Calculations on YAlCO (P6_3mc) with DFT-PBEsol yield an elastic constant C13 of 105.5 GPa, an elastic constant C33 of 273.4 GPa, an elastic constant C44 of 108.0 GPa, a Poisson's ratio (Hill average) of 0.236, a longitudinal speed of sound in a polycrystal of 8.139 km/s and a transverse speed of sound in a polycrystal of 4.781 km/s.
With DFT (r2SCAN), we obtain for CaIrCuZn (R3m) an elastic constant C13 of 18.86 GPa, an elastic constant C33 of 98.34 GPa, an elastic constant C44 of 13.84 GPa, a Poisson's ratio (Hill average) of 0.312, a longitudinal speed of sound in a polycrystal of 3.855 km/s and a transverse speed of sound in a polycrystal of 2.013 km/s.
Calculations on BeCdGe2P4 (I-4) with hybrid DFT (HSE06) yield an elastic constant C13 of 58.36 GPa, an elastic constant C33 of 135.3 GPa, an elastic constant C44 of 66.18 GPa, a Poisson's ratio (Hill average) of 0.238, a longitudinal speed of sound in a polycrystal of 6.112 km/s and a transverse speed of sound in a polycrystal of 3.583 km/s.
With DFT-PBEsol, we obtain for TaPdZn2 (P4/mmm) an elastic constant C13 of 160.3 GPa, an elastic constant C33 of 168.4 GPa, an elastic constant C44 of 114.3 GPa, a Drude plasma energy (mean over directions) of 5.362 eV, a Drude plasma energy (in the basal plane) of 5.462 eV and a Drude plasma energy (along c) of 5.157 eV.
With DFT-PBEsol, we obtain for HfSiS4 (I4_1/amd) an elastic constant C13 of 63.13 GPa, an elastic constant C33 of 240.4 GPa, an elastic constant C44 of 49.60 GPa, a Poisson's ratio (Hill average) of 0.291, a longitudinal speed of sound in a polycrystal of 5.834 km/s and a transverse speed of sound in a polycrystal of 3.166 km/s.
With DFT-PBEsol, we obtain for VGa3 (I4/mmm) an elastic constant C13 of 55.67 GPa, an elastic constant C33 of 257.1 GPa, an elastic constant C44 of 81.38 GPa, a Poisson's ratio (Hill average) of 0.219, a longitudinal speed of sound in a polycrystal of 5.743 km/s and a transverse speed of sound in a polycrystal of 3.445 km/s.
With DFT-PBEsol, we obtain for CaLuSe2 (R-3m) an elastic constant C13 of 51.01 GPa, an elastic constant C33 of 109.1 GPa, an elastic constant C44 of 61.54 GPa, a Drude plasma energy (mean over directions) of 4.735 eV, a Drude plasma energy (in the basal plane) of 5.056 eV and a Drude plasma energy (along c) of 4.018 eV.
Calculations on IrPtAl2 (P4/mmm) with hybrid DFT (HSE06) yield an elastic constant C13 of 162.6 GPa, an elastic constant C33 of 337.6 GPa, an elastic constant C44 of 106.2 GPa, a Poisson's ratio (Hill average) of 0.285, a longitudinal speed of sound in a polycrystal of 5.399 km/s and a transverse speed of sound in a polycrystal of 2.962 km/s.
Calculations on Pt4Pd6LiNi (I4/mmm) with DFT-PBEsol yield an elastic constant C13 of 177.7 GPa, an elastic constant C33 of 230.7 GPa, an elastic constant C44 of 96.04 GPa, a largest spin moment on one atom of 0.738 μB, a Poisson's ratio (Hill average) of 0.351 and a longitudinal speed of sound in a polycrystal of 4.492 km/s.
With DFT-PBEsol, we obtain for CaHgZn2Te4 (I-4) an elastic constant C13 of 35.24 GPa, an elastic constant C33 of 45.17 GPa, an elastic constant C44 of 11.50 GPa, a Poisson's ratio (Hill average) of 0.391, a longitudinal speed of sound in a polycrystal of 3.079 km/s and a transverse speed of sound in a polycrystal of 1.300 km/s.
With DFT-PBEsol, we obtain for Be2SrAs2 (P-3m1) an elastic constant C13 of 34.44 GPa, an elastic constant C33 of 150.2 GPa, an elastic constant C44 of 29.04 GPa, a Poisson's ratio (Hill average) of 0.255, a longitudinal speed of sound in a polycrystal of 5.263 km/s and a transverse speed of sound in a polycrystal of 3.019 km/s.
Calculations on WCu2In (P4/mmm) with hybrid DFT (HSE06) yield an elastic constant C13 of 132.2 GPa, an elastic constant C33 of 162.6 GPa, an elastic constant C44 of 104.5 GPa, a Poisson's ratio (Hill average) of 0.314, a longitudinal speed of sound in a polycrystal of 4.510 km/s and a transverse speed of sound in a polycrystal of 2.349 km/s.
Calculations on CrFe2ZnN (P4/mmm) with DFT-PBEsol yield an elastic constant C13 of 113.3 GPa, an elastic constant C33 of 530.4 GPa, an elastic constant C44 of 111.3 GPa, a largest spin moment on one atom of 1.018 μB, a Poisson's ratio (Hill average) of 0.238 and a longitudinal speed of sound in a polycrystal of 6.979 km/s.
Calculations on Cd5SSe4 (I-4) with DFT-PBEsol yield an elastic constant C13 of 47.82 GPa, an elastic constant C33 of 65.81 GPa, an elastic constant C44 of 23.16 GPa, a Poisson's ratio (Hill average) of 0.366, a longitudinal speed of sound in a polycrystal of 3.686 km/s and a transverse speed of sound in a polycrystal of 1.695 km/s.
Calculations on SrMg2H6 (P4/mmm) with hybrid DFT (HSE06) yield an elastic constant C13 of 30.89 GPa, an elastic constant C33 of 84.22 GPa, an elastic constant C44 of 18.27 GPa, a Poisson's ratio (Hill average) of 0.254, a longitudinal speed of sound in a polycrystal of 6.125 km/s and a transverse speed of sound in a polycrystal of 3.516 km/s.
With DFT-PBEsol, we obtain for Ge2SnS2Te (P3m1) (remark: doubtful: it relaxed to a cell whose proportions differ from the given one's by over 8%) an elastic constant C13 of 30.69 GPa, an elastic constant C33 of 55.63 GPa, an elastic constant C44 of 27.69 GPa, a Poisson's ratio (Hill average) of 0.269, a longitudinal speed of sound in a polycrystal of 3.844 km/s and a transverse speed of sound in a polycrystal of 2.160 km/s.
With DFT-PBEsol, we obtain for KNa2BiBr6 (R3) an elastic constant C13 of 11.68 GPa, an elastic constant C33 of 20.47 GPa, an elastic constant C44 of 6.39 GPa, a Poisson's ratio (Hill average) of 0.350, a longitudinal speed of sound in a polycrystal of 2.396 km/s and a transverse speed of sound in a polycrystal of 1.152 km/s.
Calculations on Zr2CAs (R3m) with DFT-PBEsol yield an elastic constant C13 of 141.5 GPa, an elastic constant C33 of 266.4 GPa, an elastic constant C44 of 128.3 GPa, a Drude plasma energy (mean over directions) of 4.089 eV, a Drude plasma energy (in the basal plane) of 4.127 eV and a Drude plasma energy (along c) of 4.013 eV.
Calculations on InAl4N5 (R3m) with DFT-PBEsol yield an elastic constant C13 of 85.92 GPa, an elastic constant C33 of 405.0 GPa, an elastic constant C44 of 77.91 GPa, a Poisson's ratio (Hill average) of 0.277, a Vickers hardness (empirical estimate) of 14.47 GPa and a longitudinal speed of sound in a polycrystal of 8.540 km/s.
With hybrid DFT (HSE06), we obtain for TiIrRuGe (I-4m2) an elastic constant C13 of 186.3 GPa, an elastic constant C33 of 405.1 GPa, an elastic constant C44 of 109.7 GPa, a Poisson's ratio (Hill average) of 0.307, a longitudinal speed of sound in a polycrystal of 5.810 km/s and a transverse speed of sound in a polycrystal of 3.063 km/s.
Calculations on RhCu2Al (I4/mmm) with DFT-PBEsol yield an elastic constant C13 of 151.2 GPa, an elastic constant C33 of 224.3 GPa, an elastic constant C44 of 72.23 GPa, a Drude plasma energy (mean over directions) of 6.186 eV, a Drude plasma energy (in the basal plane) of 6.077 eV and a Drude plasma energy (along c) of 6.398 eV.
Calculations on Ni2GaSi (P4/mmm) with DFT-PBEsol yield an elastic constant C13 of 150.3 GPa, an elastic constant C33 of 211.3 GPa, an elastic constant C44 of 64.76 GPa, a Drude plasma energy (mean over directions) of 5.912 eV, a Drude plasma energy (in the basal plane) of 6.347 eV and a Drude plasma energy (along c) of 4.928 eV.
With hybrid DFT (HSE06), we obtain for Pt2RhAl (P4/mmm) an elastic constant C13 of 186.9 GPa, an elastic constant C33 of 361.3 GPa, an elastic constant C44 of 145.5 GPa, a Poisson's ratio (Hill average) of 0.293, a longitudinal speed of sound in a polycrystal of 5.199 km/s and a transverse speed of sound in a polycrystal of 2.811 km/s.
With SG4, we obtain for Ir2GaAl (P4/mmm) an elastic constant C13 of 225.7 GPa, an elastic constant C33 of 302.5 GPa, an elastic constant C44 of 110.6 GPa, a Poisson's ratio (Hill average) of 0.371, a longitudinal speed of sound in a polycrystal of 4.846 km/s and a transverse speed of sound in a polycrystal of 2.195 km/s.